Computed values

## α-cristobalite SiO2(101) with 4.9 single silanols per nm², N atom (in a molecule with no bond to the surface; bonded to 2 C and Ta; one of 5 alike) of intact adsorbed Ta(NMe2)5, coverage 0.61 per nm²
PBEsol ΔSCF on r2SCAN+rVV10 geometries results
remark: its lab check passed, but had no case like this; at best metastable, as a reacted form is lower
N 1s binding energy (referenced to the vacuum level of the adsorbate-free surface, calibrated to one measured line): 403.02 eV

## hydroxylated monoclinic HfO2(-111), with 2.3 terminal OH, 2.3 bridging OH and 2.3 H2O per nm², N atom (bonded to 2 C and Hf, and to Hf of the surface) of intact adsorbed Hf(NMe2)4, coverage 0.76 per nm²
HSE06 ΔSCF on r2SCAN+rVV10 geometries results
remark: its lab check passed, but had no case like this; at best metastable, as a reacted form is lower; a bond of the surface opens
N 1s binding energy (referenced to the vacuum level of the adsorbate-free surface, calibrated to one measured line): 403.04 eV

## bare monoclinic ZrO2(-111), N atom (bonded to H, C and Si, and to Zr of the surface) of intact adsorbed SiH2(NHtBu)2, coverage 0.75 per nm²
r2SCAN ΔSCF on r2SCAN+rVV10 geometries results
remark: its lab check passed, but had no case like this
N 1s binding energy (referenced to the vacuum level of the adsorbate-free surface, calibrated to one measured line): 403.56 eV

## amorphous Al2O3 on amorphous In3GaZn2O8, added N atom (bonded to 4 In at 2.09 to 2.17 Å; 6.8 Å into the amorphous In3GaZn2O8 from the interface) at an O vacancy with added N (charge -1; 6.8 Å into the amorphous In3GaZn2O8 from the interface) in a stack
HSE06 ΔSCF results
remark: atoms' shifts narrowly missed their lab check; one small model of the interface; includes a wider rearrangement of the stack
N 1s photoelectron binding energy E_b (from the a-In3GaZn2O8 valence-band top, scale anchored to one experimental line): 393.67 eV